Calculated properties

Nb3Ti2N5 (space group C2/m), (001) surface, 14.5 Å slab
functional: r2SCAN meta-GGA
surface energy: 1.9 J/m^2